Task: estimate the DFT-PBEsol result for the (1 1 0) facet of Fe2Co2Pd intermetallic (space group No. 139) (7.9 Å thick film).
Answer: avg. NN distance rNN 2.365 angstrom, z_max − z_min of the slab's atomic positions 5.934 angstrom and shortest interatomic distance d_min 2.282 angstrom

Task: estimate the DFT-PBEsol result for a thin (101)-oriented layer of Co3Ni2Al5 intermetallic (parent-cubic {510} orientation, thickness of about 11 Å, with replacement of the outermost aluminum by copper).
Answer: avg. NN distance rNN 2.417 angstrom, thickness t measured between outermost atomic centres 10.31 angstrom and nearest-neighbour distance from a substitution site to the rest of the slab 2.427 angstrom

Task: estimate the DFT-PBEsol result for the (0 1 0) facet of RbNbS3 (rubidium niobium sulfide) (space group No. 36) (6.1 Å thick film).
Answer: avg. NN distance rNN 2.511 angstrom, z_max − z_min of the slab's atomic positions 4.163 angstrom and shortest interatomic distance d_min 2.237 angstrom

Q: What does DFT-HSE06 give for the (0 0 1) facet of Na3Ca2BiO6 (sodium calcium bismuth oxide) (space group No. 70) (5.0 Å thick film)?
A: The avg. NN distance rNN is 2.203 angstrom, the z_max − z_min of the slab's atomic positions is 3.218 angstrom and the shortest interatomic distance d_min is 2.091 angstrom.

Q: What does DFT-r2SCAN give for the (100) surface of CeRu2P2 (space group I4/mmm) (8.0 Å film)?
A: The avg. NN distance rNN is 2.420 angstrom, the z_max − z_min of the slab's atomic positions is 6.825 angstrom and the shortest interatomic distance d_min is 2.271 angstrom.

Q: What does DFT-r2SCAN give for the (0 1 0) facet of TiSi (titanium silicide) (space group No. 65) (12.4 Å thick film)?
A: The avg. NN distance rNN is 2.639 angstrom, the z_max − z_min of the slab's atomic positions is 10.53 angstrom and the shortest interatomic distance d_min is 2.638 angstrom.

Q: What does DFT-r2SCAN give for the (1 1 0) facet of NbVMo2 intermetallic (space group No. 225) (6.6 Å thick film)?
A: The avg. NN distance rNN is 2.670 angstrom, the z_max − z_min of the slab's atomic positions is 4.455 angstrom and the shortest interatomic distance d_min is 2.625 angstrom.

Task: estimate the DFT-r2SCAN result for the (10-11) facet of Mn2Bi3 intermetallic (space group No. 167) (8.5 Å thick film).
Answer: avg. NN distance rNN 2.790 angstrom, z_max − z_min of the slab's atomic positions 7.642 angstrom and shortest interatomic distance d_min 2.736 angstrom

Q: What does DFT-HSE06 give for the (0 1 0) facet of K2PtSb2 (potassium platinum antimonide) (space group No. 63) (14.5 Å thick film)?
A: The avg. NN distance rNN is 2.964 angstrom, the z_max − z_min of the slab's atomic positions is 12.66 angstrom and the shortest interatomic distance d_min is 2.672 angstrom.

Q: What does DFT-r2SCAN give for the (110) surface of Mg5Ni (space group P4/mmm) (6.6 Å film)?
A: The avg. NN distance rNN is 2.842 angstrom, the z_max − z_min of the slab's atomic positions is 4.539 angstrom and the shortest interatomic distance d_min is 2.469 angstrom.

Q: What does DFT-r2SCAN give for the (110) surface of Pd4NiIn5 (space group P4/mmm) (6.8 Å film)?
A: The avg. NN distance rNN is 2.739 angstrom, the z_max − z_min of the slab's atomic positions is 4.878 angstrom and the shortest interatomic distance d_min is 2.558 angstrom.

Task: estimate the DFT-HSE06 result for the (11-20) surface of hexagonal perovskite RbCoCl3 (space group P63/mmc) (10.4 Å film).
Answer: avg. NN distance rNN 2.608 angstrom, z_max − z_min of the slab's atomic positions 10.32 angstrom and shortest interatomic distance d_min 2.386 angstrom

Task: estimate the DFT-r2SCAN result for the (1 1 0) facet of YSc2InN4 (yttrium scandium indium nitride) (space group No. 74) (9.2 Å thick film).
Answer: avg. NN distance rNN 2.244 angstrom, z_max − z_min of the slab's atomic positions 7.178 angstrom and shortest interatomic distance d_min 2.160 angstrom

Q: What does DFT-PBEsol give for the (1 1 0) facet of InCu3O2 (indium copper oxide) (space group No. 64) (6.9 Å thick film)?
A: The avg. NN distance rNN is 1.932 angstrom, the z_max − z_min of the slab's atomic positions is 4.764 angstrom and the shortest interatomic distance d_min is 1.836 angstrom.

Q: What does DFT-HSE06 give for the (0 1 0) facet of ordered Cd0.2Hg0.4Zn0.4Se (space group No. 44) (8.3 Å thick film)?
A: The avg. NN distance rNN is 2.511 angstrom, the z_max − z_min of the slab's atomic positions is 7.028 angstrom and the shortest interatomic distance d_min is 2.410 angstrom.

Q: What does DFT-PBEsol give for a (11-20) film of Mo2C (about 10 Å thick, with Ti for the outermost Mo)?
A: The avg. NN distance rNN is 2.067 angstrom, the thickness t measured between outermost atomic centres is 8.795 angstrom and the nearest-neighbour distance from a substitution site to the rest of the slab is 2.041 angstrom.

Task: estimate the DFT-PBEsol result for the (10-11) surface of Co3Ge2 (space group R-3m) (8.3 Å film).
Answer: avg. NN distance rNN 2.368 angstrom, z_max − z_min of the slab's atomic positions 7.308 angstrom and shortest interatomic distance d_min 2.343 angstrom

Task: estimate the DFT-PBEsol result for the (010) surface of Sc3Mn2PdGe3 (space group Amm2) (5.6 Å film) (remark: not the ground state).
Answer: avg. NN distance rNN 2.573 angstrom, z_max − z_min of the slab's atomic positions 4.535 angstrom and shortest interatomic distance d_min 2.475 angstrom

Q: What does DFT-r2SCAN give for the (1 0 0) facet of ZrNbGa intermetallic (space group No. 129) (7.6 Å thick film)?
A: The avg. NN distance rNN is 2.734 angstrom, the z_max − z_min of the slab's atomic positions is 5.821 angstrom and the shortest interatomic distance d_min is 2.691 angstrom.

Task: estimate the DFT-r2SCAN result for the (11-20) facet of Nb4NiInC2 (niobium nickel indium carbide) (space group No. 187) (6.2 Å thick film).
Answer: avg. NN distance rNN 2.232 angstrom, z_max − z_min of the slab's atomic positions 4.712 angstrom and shortest interatomic distance d_min 2.048 angstrom

Task: estimate the DFT-r2SCAN result for the (001) surface of IrAg2Zn8 (space group Immm) (11.4 Å film).
Answer: avg. NN distance rNN 2.569 angstrom, z_max − z_min of the slab's atomic positions 10.30 angstrom and shortest interatomic distance d_min 2.530 angstrom

Q: What does DFT-r2SCAN give for the (11-20) facet of RbHgBiBr6 (rubidium mercury bismuth bromide) (space group No. 149) (11.0 Å thick film)?
A: The avg. NN distance rNN is 2.738 angstrom, the z_max − z_min of the slab's atomic positions is 11.24 angstrom and the shortest interatomic distance d_min is 2.482 angstrom.

Q: What does DFT-r2SCAN give for the (0001) facet of Nb4Mo3Ru2 intermetallic (space group No. 164) (8.2 Å thick film)?
A: The avg. NN distance rNN is 2.595 angstrom, the z_max − z_min of the slab's atomic positions is 6.889 angstrom and the shortest interatomic distance d_min is 2.479 angstrom.

Q: What does DFT-r2SCAN give for the (100) surface of Sc2Pt5Zn (space group Pbam) (11.1 Å film)?
A: The avg. NN distance rNN is 2.650 angstrom, the z_max − z_min of the slab's atomic positions is 10.45 angstrom and the shortest interatomic distance d_min is 2.535 angstrom.

Q: What does DFT-PBEsol give for a thin (100)-oriented layer of Sc2Se (scandium selenide) (roughly 7 Å in thickness, outermost Sc sites occupied by Lu)?
A: The avg. NN distance rNN is 2.704 angstrom, the thickness t measured between outermost atomic centres is 6.233 angstrom and the nearest-neighbour distance from a substitution site to the rest of the slab is 2.794 angstrom.

Task: estimate the DFT-r2SCAN result for the (101) surface of Ca5Zn4Ga (space group P4/mmm) (14.2 Å film).
Answer: avg. NN distance rNN 2.963 angstrom, z_max − z_min of the slab's atomic positions 13.49 angstrom and shortest interatomic distance d_min 2.544 angstrom

Q: What does DFT-r2SCAN give for the (1 0 0) facet of CaMgAuAl intermetallic (space group No. 12) (10.3 Å thick film)?
A: The avg. NN distance rNN is 2.721 angstrom, the z_max − z_min of the slab's atomic positions is 8.892 angstrom and the shortest interatomic distance d_min is 2.538 angstrom.

Task: estimate the DFT-r2SCAN result for the (0 0 1) facet of VRh2 intermetallic (space group No. 62) (15.3 Å thick film).
Answer: avg. NN distance rNN 2.435 angstrom, z_max − z_min of the slab's atomic positions 13.94 angstrom and shortest interatomic distance d_min 2.282 angstrom

Task: estimate the DFT-r2SCAN result for the (110) surface of Mg4Sc5Al (space group P4/mmm) (7.4 Å film).
Answer: avg. NN distance rNN 3.008 angstrom, z_max − z_min of the slab's atomic positions 5.078 angstrom and shortest interatomic distance d_min 2.871 angstrom

Q: What does DFT-r2SCAN give for the (11-20) facet of AsGa4NP2 (space group No. 156) (9.3 Å thick film)?
A: The avg. NN distance rNN is 2.175 angstrom, the z_max − z_min of the slab's atomic positions is 8.569 angstrom and the shortest interatomic distance d_min is 1.844 angstrom.

Q: What does DFT-HSE06 give for the (11-20) facet of RbScS2 (rubidium scandium sulfide) (space group No. 166) (9.5 Å thick film)?
A: The avg. NN distance rNN is 2.704 angstrom, the z_max − z_min of the slab's atomic positions is 8.816 angstrom and the shortest interatomic distance d_min is 2.436 angstrom.

Task: estimate the DFT-r2SCAN result for the (0 0 1) facet of RuRh2Pt6 intermetallic (space group No. 12) (7.8 Å thick film).
Answer: avg. NN distance rNN 2.646 angstrom, z_max − z_min of the slab's atomic positions 6.601 angstrom and shortest interatomic distance d_min 2.610 angstrom